Calculated properties

r²SCAN-D4//ωB97X-D3(BJ) predicts that the prereactive complex in the gas-phase abstraction reaction of Al(CH<sub>3</sub>)<sub>2</sub>Cl with CH<sub>3</sub> forming Al(CH<sub>2</sub>)(CH<sub>3</sub>)Cl and CH<sub>4</sub> (calculated as a doublet) (remark: not checked against measurements) has a ΔH(298 K) relative to separated reactants of -34.0 kJ/mol.
LAK on r²SCAN geometries gives a Ga atom (bonded to 4 O; 3.67 Å from the defect) at interstitial H (charge +1; as a hydroxyl; nearest metals Ga at 2.4 Å, Ga at 2.4 Å, Ga at 2.7 Å, Ga at 2.7 Å and Ga at 2.7 Å) in am-Ga<sub>2</sub>O<sub>3</sub> (remark: such values missed their lab check; a learned potential made the glass) a ⁷¹Ga quadrupolar coupling constant C_Q of -18.5 MHz.
LAK on r²SCAN geometries predicts that the nearest metal to an H on metal at interstitial H (charge -1) in amorphous InZnO_x (In/Zn = 2/1) (remark: such values missed their lab check; a learned potential made the glass; most sites probably have a lower form) has a magnitude of the ⁶⁷Zn quadrupole coupling constant C_Q, averaged over 4 sites where the metal is Zn of 19.9 MHz, a lower end of the range of ⁶⁷Zn C_Q magnitudes across 4 sites occupied by zinc of 16.5 MHz, a maximum magnitude of the ⁶⁷Zn quadrupolar coupling constant C_Q over 4 sites where that atom is Zn of 23.3 MHz and a ⁶⁷Zn NQCC (C_Q) magnitude scatter (1σ, N = 4 Zn sites) of 2.8 MHz.
scalar-relativistic MP2 gives a single gas-phase pair of neutral Nb and Re atoms (most stable electronic state found within the spin-unrestricted approach) (remark: less sure, as one determinant describes the pair poorly; unlike r2SCAN's) a net unpaired electron count at an internuclear distance of 2 Å of 2.
optB88-vdW//rev-vdW-DF2 predicts that the reaction Ti(NH3)CpCl3* → Ti(NH3)CpCl2* + Cl* on N/Ti-terminated TiN(100) (remark: the same calculation in rev-vdW-DF2 missed its lab check) has an activation energy (E<sub>a</sub>) relative to the adsorbed reactant state of 0.54 eV.
transition-state theory on rev-vdW-DF2//r²SCAN+rVV10 predicts that the reaction Hf(MeCp)2Me(OMe) → Hf(MeCp)2(OMe)* + Me* (Hf(MeCp)2Me(OMe) = methoxo(methyl)bis(methylcyclopentadienyl)hafnium) at a full inhibitor layer of butanethiol (bound by BuSH → C4H9S* + ½ H2; 6.1 per nm²) on bare copper(111) (supercell area 1.48 nm², p<sub>gas</sub> = 10 Pa) (remark: not checked against measurements; a product has no bond to the surface, and might desorb; a surface atom is drawn up, over an unknown barrier; from a constrained structure, not a true saddle; the product can fall back, so it assumes a further step that takes 1 s; with estimated vibrations) has a common logarithm of the net per-site reaction rate in s⁻¹ at 150 °C, competition from other reactions ignored of -40.1, a common logarithm of the net per-site reaction rate in s⁻¹ at 250 °C, competition from other reactions ignored of -35.4 and a common logarithm of the net per-site reaction rate in s⁻¹ at 350 °C, competition from other reactions ignored of -32.2.
ωB97X-D3(BJ) predicts that the gas-phase oxidative addition NiCl2 + Si2H6 → Ni(SiH3)2Cl2 has a product Si-Si distance (bond broken in the reaction) of 2.90 Å, a residual Mayer bond order of the cleaved Si-Si bond in the product of 0.16, a Ni–Si internuclear separation for the product's new bond of 2.22 Å, a Mayer bond order of the new Ni-Si bond in the product of 0.73 and a Hirshfeld charge on Ni in the product of 0.07 e.
r²SCAN+rVV10 gives the reaction Si-O + H2O → Si-OH + H-O of one molecule with one Si-O bond in SiO<sub>2</sub> (amorphous, densified) (for one representative 1.61 Å Si–O bond, attacked Si coordinated by 4 O, leaving O by 2 Si, Si–O–Si angle 143°) (remark: the glass is a bond-switching model; other bonds change too) a zero-point energy correction to the pre-reaction complex energy (relative to the free gas and the empty glass) of 0.15 eV.
ωB97X-D3(BJ) gives gaseous GaCl(OH) (name: chloro(hydroxo)gallium) a Ga–Cl separation of 2.155 Å, a Ga–O separation of 1.795 Å and an angle Cl-Ga-O of 115 °.
RPBE gives a 5-atom Co cluster on Co(0001) (lowest heaped or upright form) a minimum Co–Co distance within the cluster of 2.36 Å, a min. distance to a surface cobalt atom of 2.31 Å, a cluster net charge from Bader analysis of 0.20 e, a Σm_Hirshfeld over the cluster atoms (spin only) of 10.1 μB and an E<sub>adh</sub> (vs. isolated cluster at its as-adsorbed geometry, positive if bound) of 7.92 eV.
r²SCAN+rVV10 predicts that the reaction C4H10O3P* → C4H10O2P* + O* at a full inhibitor layer of butylphosphonic acid (bound by BuPO3H2 → PC4H10O3* + ½ H2; 5.9 per nm²) on bare molybdenum(110) (1.54 nm² supercell) (remark: a structure isn't fully relaxed; other bonds change too) has a P–O separation at the saddle point for the bond that breaks of 2.20 Å, a lower bound on the saddle-point imaginary frequency of 376 1/cm and a zero-point energy correction to the activation energy of -0.06 eV.
PBEsol + Boltzmann transport with a constant mean free path predicts that Nb<sub>3</sub>Be<sub>2</sub> [P4/mbm] (cell and coordinates from the r²SCAN meta-GGA) (remark: not checked against measurements) has a transverse ordinary magnetoresistance Δρ/ρ<sub>0</sub> (three-axis mean, B × mean free path = 100 T·nm) of 2.1 %, a transverse ordinary magnetoresistance Δρ/ρ<sub>0</sub> (three-axis mean, B × mean free path = 1000 T·nm) of 45 %, a longitudinal orbital magnetoresistance Δρ/ρ at Bℓ = 100 T nm, averaged over three axes of 0.67 % and a longitudinal orbital magnetoresistance Δρ/ρ at Bℓ = 1000 T nm, averaged over three axes of 12 %.